Formula & Space group & System & Theory & Result \\
\hline
tantalum monophosphide & I4$_1$md, tetragonal & +3% biaxial strain in the (100) plane, other dimensions held & DFT-r2SCAN & reflectivity at 589 nm 46.64 %; index of refraction at 589 nm 3.995; index of refraction at 193 nm 2.393; k at 193 nm 2.547 \\
CuAu-ordered CuInS2 & P-4m2 & +1.6% biaxial strain in the (001) plane, other dimensions held & rMS-RPBEl & strain energy per atom 3.609 meV/atom; average in-plane stress (tensile positive) 2.258 GPa \\
La$_2$RhCuB$_2$N$_2$ & P$\bar{4}$m2, tetragonal & - & TM & average volume per atom 13.6 Å^3/atom \\
In3Ag2Co2Sb3 & P3m1 & -2.4% uniaxial strain along [1-100] & DFT-r2SCAN & mean strain normal to the load axis 1.005 % \\